Q: What does PBE0-D3(BJ)/SMD//B3LYP-D4 give for the Ge(SiH$_3$)$_3$-SiH$_3$ + HO$_2$⁻ reaction in aqueous solution (Ge–Si bond oxidation, SiGe cluster model) (3 extra explicit H2O, [etchant] = 1 M, multistep oxidation pathway) (remark: this method missed its lab check; no saddle was found, so a constrained structure stands in for it)?
A: The Gibbs energy at 25 °C of the second transition state, where the germanium–silicon bond breaks, referenced to infinitely separated reactants is 15.4 kJ/mol.

Q: What does r2SCAN+rVV10 give for a surface Rh atom (bonded to 9 Rh, and to O of the adsorbate; level with the adsorbate-free surface's top heavy atom) beside intact adsorbed RuO4 on clean Rh(111) surface (adsorbate coverage of 1.01 per nm²) (remark: partly dissociated, with a bond stretched by over 18%; at best metastable, as a reacted form is lower)?
A: The d$_{min}$(Rh–Rh) is 2.62 angstrom, the longest Rh-Rh bond distance is 2.73 angstrom and the Rh–O bond length to the adsorbate is 2.35 angstrom.

Q: What does ωB97M-V/SMD//B3LYP-D4 with no outer waters give for aqueous [Fe(C3H4N2)(OH)(H2O)4]²⁺ (octahedral, sextet, ligand bound by 1 ring N, protonated at ring N; ligand, in any protonation state: imidazole)?
A: The WBI between Fe and the donor N atom in the ligand ring is 0.30, the WBI of the Fe–O(hydroxide) bond is 0.70, the minimum Fe–water Wiberg bond order is 0.16 and the largest Fe–O(water) Wiberg bond index is 0.21.

Task: estimate the DFT-r2SCAN result for a free-standing [100] nanowire (d = 0.45 nm) of cubic Al [Fm$\bar{3}$m] (4-atom repeat unit) (remark: magnetic here, unlike the bulk, perhaps spuriously; another spin state competes).
Answer: maximum magnetic moment per atomic site 0.02 Bohr magnetons, minimum local magnetic moment (negative if antiparallel to the largest) -0.02 Bohr magnetons and Σμ_i over all atoms in the 4-atom cell 0.00 Bohr magnetons

Q: What does HSE06 + Boltzmann transport with a constant mean free path give for hexagonal Hf$_5$Si$_3$ [P6$_3$/mcm] (cell and coordinates from the r²SCAN meta-GGA) (remark: the same calculation in r2SCAN missed its lab check; the mean Hall coefficient's sign depends on the scattering that is assumed)?
A: The low-field ordinary Hall constant at 295 K for a field applied along the a direction (positive if hole-like) is -1.18 ×10⁻¹⁰ m³/C, the ordinary part of the weak-field Hall coefficient at 295 K for H//c (R$_H$ < 0 if electron-like) is 2.24 ×10⁻¹⁰ m³/C and the low-field ordinary Hall constant at 295 K, averaged over field directions (positive if hole-like) is -0.043 ×10⁻¹⁰ m³/C.

Task: estimate the r2SCAN+rVV10 result for the reaction C6H17N2Si* + H2O → SiMe2(NMe2)2 + OH* at a full inhibitor layer of bis(dimethylamino)dimethylsilane (bound by SiMe2(NMe2)2 → SiC6H17N2* + ½ H2; 2.0 per nm²) on clean Mo(110) surface (A = 1.54 nm² per cell).
Answer: Bader charge on the reacting C atom in the transition state -1.22 e, Bader charge on the reacting O atom in the transition state -1.24 e and Bader charge on the reacting H atom in the transition state 0.49 e

Task: estimate the r2SCAN+rVV10 result for a free-standing (001) film of 2 cation layers cut from polar orthorhombic (Pca21) Hf0.5Zr0.5O2 (polar axis c, Hf and Zr in alternate planes, with 2 H2O taken up on each face and 1 × (H⁺ taken off on the positive face and H⁺ added on the negative face) per 26 Å² cell) (remark: not checked against measurements).
Answer: effective coordination number (ECoN) of cation layer 1 from the positive polar face 6.7 and effective coordination number (ECoN) of cation layer 2 from the positive polar face 6.8

Task: estimate the DFT-r2SCAN result for m-HfO$_2$ (space group P21/c) with substitutional Y at 6.25% and Sc at 6.25% of cation sites plus charge-compensating vacancies at 3.12% of O sites (fully relaxed, single Hf$_{28}$Y$_2$Sc$_2$O$_{62}$ SQS) (remark: not checked against measurements).
Answer: shortest lattice parameter of the pseudocubic cell 5.152 angstrom, intermediate pseudocubic lattice parameter 5.181 angstrom and longest pseudocubic lattice parameter 5.305 angstrom

Task: estimate the DFT-r2SCAN result for an O atom (bonded to 1 In and 3 Zn; 3.37 Å from the defect) at interstitial H (charge -1; as a hydroxyl; nearest metals In at 2.6 Å, In at 2.7 Å, In at 2.7 Å, Zn at 2.8 Å and Ga at 2.9 Å) in amorphous oxide with a metal composition of In:Ga:Zn = 5:1:6 (remark: not checked against measurements; a learned potential made the glass; metals trap two of the electrons, and in HSE06 such forms are almost never as stable as charge +1; includes a lasting rearrangement of the glass; without the cell's charged background, about 0.2 eV higher per unit of positive charge; with the core hole its sign may differ).
Answer: initial-state chemical shift of the O 1s binding energy from its mean in the defect-free film -0.07 eV and initial-state chemical shift of the O 1s XPS binding energy from the same atom's defect-free value -0.02 eV

Task: estimate the DFT-r2SCAN result for an O atom (bonded to 2 Ga and 1 Zn; 2.57 Å from the defect) at an O vacancy holding one H (charge -1; as H on metal; the missing O was bonded to 1 Ga and 2 Zn; nearest metals Ga at 1.8 Å, Zn at 2.0 Å, Zn at 2.6 Å, Zn at 3.2 Å and Zn at 3.7 Å) in amorphous oxide with a metal composition of In:Ga:Zn = 1:1:2 (remark: not checked against measurements; a learned potential made the glass; it may ionize in a larger cell; metals trap two of the electrons, and in HSE06 such forms are almost never as stable as charge +1; includes a lasting rearrangement of the glass; without the cell's charged background, about 0.2 eV higher per unit of positive charge; with the core hole its sign may differ).
Answer: initial-state chemical shift of the O 1s binding energy from its mean in the defect-free film 0.32 eV and initial-state chemical shift of the O 1s XPS binding energy from the same atom's defect-free value 0.26 eV

Q: What does LDA on PBEsol geometries give for random substitution of nitrogen by hydrogen in hexagonal TaN [P$\bar{6}$m2] (defect-to-lattice-site ratio 5.9:100, corresponding to 12% of the nitrogen positions)?
A: The g(E$_F$), electronic density of states per atom at the Fermi level is 0.23 states/(eV atom).

Task: estimate the DFT-HSE06 result for P on Si's site next to interstitial H in alpha-quartz SiO2 [P3221] (charge +1, spin 1/2, about C1 symmetry, nucleus: O with 1 P at 1.51 Å and 1 Si at 1.65 Å, 1.51 Å from the atom with the most spin) (remark: this charge is never the stable one).
Answer: ¹⁷O HFC principal value A$_{ii}$ (lowest in magnitude) -39.2 MHz, ¹⁷O A-tensor eigenvalue of intermediate magnitude -40.8 MHz, largest-magnitude principal value of the ¹⁷O hyperfine tensor -95.9 MHz and core-polarisation term of the isotropic ¹⁷O HFCC 14.0 MHz

Task: estimate the DFT-PBEsol result for perovskite SrTiO3 with 1 Zr for Ti in 4 formula units ((001) film clamped to the lattice of SrRuO3, space group P1, pseudocubic axes a ≤ b) (remark: the same calculation in r2SCAN+rVV10 missed its lab check; functionals give different space groups; for one orientation of the dopants; the cell is polar, so this may be a frozen ferroelectric's response; r2SCAN+rVV10 missed a lab check of how strain shifts anatase's soft mode; omits the quantum motion that keeps real SrTiO3 non-polar).
Answer: soft phonon frequency for polarization along a 32 cm⁻¹, soft-mode frequency (E ∥ b) 32 cm⁻¹, soft-mode wavenumber along c 159 cm⁻¹, fraction of the a-axis ionic permittivity due to the soft mode 0.26, relative contribution of the soft mode to the lattice dielectric constant along b 0.28 and soft-mode dielectric strength normalised to the sum over all polar phonons (E ∥ c) 0.31

Q: What does ωB97M-V//ωB97X-D3(BJ) give for the electron-induced heterolytic cleavage MoF$_5$(SH) → MoF$_4$(SH)⁺ + F⁻ in the gas phase (remark: not checked against measurements)?
A: The thermodynamic threshold energy at 0 K is 9.31 eV.

Q: What does HSE06 ΔSCF on r2SCAN+rVV10 geometries give for a C atom (in C5H7O2; bonded to H and 2 C) of reacted acetylacetone (enol) (split into C5H7O2 (on Al and N) and H (on N)) on clean AlN(10$\bar{1}$0) (adsorbate coverage of 1.08 per nm²) (remark: its lab check passed, but had no case like this; other products may be lower)?
A: The C 1s core ionization energy (relative to the vacuum level of the surface with no adsorbate, calibrated using one experimental peak) is 288.15 eV.

Q: What does PBEsol + non-self-consistent spin-orbit coupling on rescaled r2SCAN geometries give for an unsupported (100) film with a thickness of 0.45 nm, made of cubic AlRu [Pm$\bar{3}$m] (3 atomic layers, Al-terminated on both sides, T = 300 K, transport along [011]) (remark: not checked against measurements; run without spin, though it may be magnetic)?
A: The width-normalized ballistic conductance at ΔE$_F$ = -0.2 eV is 2.27 G₀/nm, the width-normalized ballistic conductance at ΔE$_F$ = -0.1 eV is 2.69 G₀/nm, the width-normalized ballistic conductance at ΔE$_F$ = +0.1 eV is 4.56 G₀/nm and the width-normalized ballistic conductance at ΔE$_F$ = +0.2 eV is 4.70 G₀/nm.

Task: estimate the HSE06-D3(BJ)//r2SCAN+rVV10 result for the etch step (*Si)2(*SiF)CF + HF(g) → (*Si)(*SiF)CHF + *SiF (HF breaking the C-Si back bond; C in place of the reacting Si atom) on Si(100)-(2×1):F with one F per dimer atom (simulation cell of 1.18 nm²) (remark: its k-points omit Γ, so the gap may be too wide).
Answer: calculated band gap of the thin slab before the reaction step, including surface states 1.84 eV, pre-reaction highest occupied energy level of the slab with respect to vacuum -7.14 eV, energy of the lowest unoccupied state of the initial slab, referenced to vacuum -5.30 eV, calculated thin-slab band gap including surface states at the transition state 1.88 eV and calculated band gap of the thin slab with adsorbed products, including surface states 2.04 eV

Q: What does DFT-r2SCAN give for an O atom (bonded to 4 In; 3.04 Å from the defect) at an O vacancy holding one H (charge -1; as H on metal; the missing O was bonded to 3 In and 1 Ga; nearest metals Ga at 1.3 Å, In at 1.7 Å, In at 2.6 Å, In at 2.6 Å and In at 3.7 Å) in amorphous In-Ga-O with In:Ga = 3:1 (remark: not checked against measurements; a learned potential made the glass; metals trap two of the electrons, and in HSE06 such forms are almost never as stable as charge +1; without the cell's charged background, about 0.2 eV higher per unit of positive charge; with the core hole its sign may differ)?
A: The initial-state chemical shift of the O 1s binding energy from its mean in the defect-free film is -0.32 eV and the initial-state chemical shift of the O 1s XPS binding energy from the same atom's defect-free value is -0.01 eV.

Task: estimate the HSE06 on r2SCAN geometries result for an O vacancy (charge +1; the missing O was bonded to 2 In and 1 Zn; nearest metals In at 1.9 Å, In at 1.9 Å, Zn at 2.9 Å, Zn at 3.4 Å and Ga at 3.6 Å) in amorphous InGaZnO4 (remark: not checked against measurements; a learned potential made the glass; this form is never the stable one in HSE06).
Answer: overall ESR hyperfine broadening from In, Ga and H nuclei (standard deviation σ) 274.2 mT, root-mean-square width of the entire electron spin resonance spectrum arising from indium, gallium and hydrogen hyperfine interactions (neglecting the nucleus that broadens it most) 123.8 mT and spin PR (fraction of the ~170-atom supercell) 0.042

Task: estimate the DFT-HSE06 result for an Ag-on-Hf substitution in monoclinic HfO$_2$ [P2$_1$/c] (N↑ − N↓ equivalent to 0 μB at q = +1 and 1 μB at q = 0) (remark: one charge is never the lowest (negative U); such values missed their lab check).
Answer: lattice relaxation energy in charge state 0, starting from the relaxed structure of charge state +1 1.54 eV

Task: estimate the LAK + Landauer transport result for the fcc Cu(111) / one sheet of graphene / fcc Cu(111) junction (listed from the bottom up, strained by up to 1.3%, close-packed rows parallel, the two leads aligned, taking the sheet's zigzag rows) (remark: the same calculation in r2SCAN missed its lab check on sharp joins of pure metals; an idealized interface).
Answer: resistance-area product 26.0 fΩ m², 1 − T̄ (T̄ = mean electron transmission probability) 96.7 % and area-normalized Landauer conductance 0.03722 ×10¹⁵ S/m²

Task: estimate the B3LYP-D4/C-PCM result for the second saddle point on the path by which water, aided by H$_3$PO$_4$, cleaves the Si–N bond of the SiCN model compound Si(NH$_2$)$_3$-N(CH$_3$)$_2$ in aqueous solution (3 further explicit waters, etchant at 1 mol/L, associative path; at this point: 2 H transfers).
Answer: Si–N distance to the leaving group 1.985 angstrom and imaginary frequency magnitude 665 cm⁻¹

Q: What does r2SCAN+rVV10 give for Al(NMe2)3 adsorbed on Ir(111), with a quarter layer of O in fcc hollows (2×2) (coverage 0.98 × 10¹⁴ cm⁻², molecular state) (remark: not checked against measurements; counts from the monomer, though the vapour can be largely dimers)?
A: The adsorption energy E$_{ads}$ (negative = exothermic) is -3.55 eV.

Q: What does r2SCAN-D4//ωB97X-D3(BJ) give for the gas-phase dissociative electron attachment e⁻ + Si(NMe2)(OMe) → Si(OMe)⁻ + NMe2 (remark: not checked against measurements)?
A: The thermodynamic threshold energy at 0 K is 3.09 eV.